Computed values

## chalcopyrite LiAlTe2
r²SCAN with spin-orbit coupling results
ΔSO (r2SCAN+SOC): 0.831 eV
r2SCAN spin splitting at the valence band maximum: 6 meV
Rashba parameter at the VBM (r2SCAN): 0.21 eV Å
uniaxial share of the spin texture around the valence band maximum, calculated with r2SCAN: 50 %
CB-edge spin splitting Δc from r2SCAN: 0.000 meV

## LuCuTe2 (#10)
r²SCAN with spin-orbit coupling results
ΔSO (r2SCAN+SOC): 0.723 eV
r2SCAN spin splitting at the valence band maximum: 0.000 meV
Rashba parameter at the VBM (r2SCAN): 0.00 eV Å
CB-edge spin splitting Δc from r2SCAN: 0.000 meV
r²SCAN conduction-band-edge Rashba constant: 0.00 eV Å

## BeSiP2 (#122)
r²SCAN with spin-orbit coupling results
ΔSO (r2SCAN+SOC): 0.058 eV
r2SCAN spin splitting at the valence band maximum: 0.000 meV
Rashba parameter at the VBM (r2SCAN): 0.00 eV Å
CB-edge spin splitting Δc from r2SCAN: 0.000 meV
r²SCAN conduction-band-edge Rashba constant: 0.01 eV Å

## CuAuIn2Te4 (#111)
r²SCAN with spin-orbit coupling results
ΔSO (r2SCAN+SOC): 0.369 eV
r2SCAN spin splitting at the valence band maximum: 1 meV
Rashba parameter at the VBM (r2SCAN): 0.10 eV Å
CB-edge spin splitting Δc from r2SCAN: 4 meV
r²SCAN conduction-band-edge Rashba constant: 0.34 eV Å

## CuZn2AlSe4 (#82)
r²SCAN with spin-orbit coupling results
ΔSO (r2SCAN+SOC): 0.141 eV
r2SCAN spin splitting at the valence band maximum: 0.000 meV
Rashba parameter at the VBM (r2SCAN): 0.05 eV Å
CB-edge spin splitting Δc from r2SCAN: 0.000 meV
r²SCAN conduction-band-edge Rashba constant: 0.02 eV Å

## LiSrAs (P-62m)
r²SCAN with spin-orbit coupling results
ΔSO (r2SCAN+SOC): 0.234 eV
r2SCAN spin splitting at the valence band maximum: 0.000 meV
Rashba parameter at the VBM (r2SCAN): 0.00 eV Å
CB-edge spin splitting Δc from r2SCAN: 0.000 meV
r²SCAN conduction-band-edge Rashba constant: 0.00 eV Å

## Li2ZrS3 (C2/c)
r²SCAN with spin-orbit coupling results
ΔSO (r2SCAN+SOC): 0.109 eV
r2SCAN spin splitting at the valence band maximum: 0.000 meV
Rashba parameter at the VBM (r2SCAN): 0.00 eV Å
CB-edge spin splitting Δc from r2SCAN: 0.000 meV
r²SCAN conduction-band-edge Rashba constant: 0.00 eV Å

## Li3La3Sb4 (#220)
r²SCAN with spin-orbit coupling results
ΔSO (r2SCAN+SOC): 0.481 eV
r2SCAN spin splitting at the valence band maximum: 0.000 meV
CB-edge spin splitting Δc from r2SCAN: 0.000 meV
valley splitting at the valence band maximum (r2SCAN): 0.000 meV

## CuInTe2 (I-42d)
r²SCAN with spin-orbit coupling results
ΔSO (r2SCAN+SOC): 0.524 eV
r2SCAN spin splitting at the valence band maximum: 0.000 meV
Rashba parameter at the VBM (r2SCAN): 0.07 eV Å
CB-edge spin splitting Δc from r2SCAN: 0.000 meV
r²SCAN conduction-band-edge Rashba constant: 0.14 eV Å

## cubic K2PdBr6
r²SCAN with spin-orbit coupling results
ΔSO (r2SCAN+SOC): 0.283 eV
r2SCAN spin splitting at the valence band maximum: 0.000 meV
Rashba parameter at the VBM (r2SCAN): 0.00 eV Å
CB-edge spin splitting Δc from r2SCAN: 0.000 meV
r²SCAN conduction-band-edge Rashba constant: 0.00 eV Å

## zinc-blende CdTe (F-43m)
r²SCAN with spin-orbit coupling results
ΔSO (r2SCAN+SOC): 0.834 eV
r2SCAN spin splitting at the valence band maximum: 0.000 meV
CB-edge spin splitting Δc from r2SCAN: 0.000 meV
r²SCAN conduction-band-edge Rashba constant: 0.00 eV Å
valley splitting at the valence band maximum (r2SCAN): 0.000 meV

## MgZnTe2 (I-42d)
r²SCAN with spin-orbit coupling results
ΔSO (r2SCAN+SOC): 0.841 eV
r2SCAN spin splitting at the valence band maximum: 0.000 meV
Rashba parameter at the VBM (r2SCAN): 0.00 eV Å
CB-edge spin splitting Δc from r2SCAN: 0.000 meV
r²SCAN conduction-band-edge Rashba constant: 0.00 eV Å

## Li5CuSe3 (#44)
r²SCAN with spin-orbit coupling results
ΔSO (r2SCAN+SOC): 0.111 eV
r2SCAN spin splitting at the valence band maximum: 1 meV
Rashba parameter at the VBM (r2SCAN): 0.03 eV Å
CB-edge spin splitting Δc from r2SCAN: 0.000 meV
r²SCAN conduction-band-edge Rashba constant: 0.02 eV Å